At the rVV10 level, rhombohedral ScSbSe3 (space group No. 160) shows a formation energy of -0.9 eV per atom.

According to DFT-r2SCAN, a sheet of Pt5Se7Te3 (space group Cm) (1 layer) (remark: doubtful: it includes the strain energy of another functional's geometry) has a formation energy of -0.4 eV per atom.